Calculations on tetragonal ZrOS (space group #129) with DFT-r2SCAN yield a lattice constant a of 3.601 Å, a lattice constant c of 6.375 Å, a density of 5.595 g/cm³ and a mean distance to the nearest neighbour of 2.381 Å. Experiment gives ZrOS (phase not stated) a density of 4.87 g/cm³. With optPBE-vdW, we obtain for SrBa2NSb (space group #123) an elastic constant C44 of 33.05 GPa, a Poisson's ratio (Hill average) of 0.209, a longitudinal speed of sound in a polycrystal of 3.948 km/s, a transverse speed of sound in a polycrystal of 2.394 km/s and an elastic Debye temperature of 248.1 K. With r2SCAN+rVV10, we obtain for TiZr2Te6 (space group #12) a lattice constant a of 15.06 Å, a lattice constant b of 3.917 Å, a lattice constant c of 9.537 Å, a density of 6.175 g/cm³, a mean distance to the nearest neighbour of 2.837 Å and a β of the conventional cell of 107.8 °. With DFT-PBEsol, we obtain for BaSrLa2Au8 (space group Immm) a lowest optical phonon at the zone centre (negative if imaginary) of 30.11 cm⁻¹. Calculations on Al2CTe (space group #115) with DFT-PBEsol yield a volume of 18.6 Å³/atom. With r2SCAN+D3(BJ), we obtain for Sn3CdO4 (space group #38) a lattice constant a of 3.871 Å, a lattice constant b of 7.468 Å, a lattice constant c of 9.313 Å, a density of 6.570 g/cm³, a mean distance to the nearest neighbour of 2.164 Å and a shortest distance from Cd to its first shell of neighbours of 2.246 Å. With LDA+SOC, we obtain for Mo2Ta3 (space group #139) a density of states within about 0.2 eV of the Fermi level of 0.856 states/eV per atom. Calculations on CsYIn2BrCl5 (space group P1) with DFT-r2SCAN (remark: doubtful) yield a hole mass (harmonic mean over directions) of 1.974 m_e. Calculations on BaSe3 (space group P-421m) (+3.6% uniaxial strain along [100], other dimensions held) with DFT-r2SCAN yield an energy relative to the unstrained cell of 5.946 meV/atom and a uniaxial stress, positive in tension of 1.744 GPa. Calculations on TaV (space group #65) with DFT-HSE06 yield a theoretical band gap of 0.00 eV. Calculations on Zr2AgZn (space group P4/mmm) with DFT-r2SCAN yield a density of states within about 0.2 eV of the Fermi level of 0.913 states/eV per atom and a mean Fermi velocity of 3.547 10⁵ m/s. Calculations on ordered K1.5Na0.5N2I (space group #8) with HSEsol yield a theoretical band gap of 0.00 eV.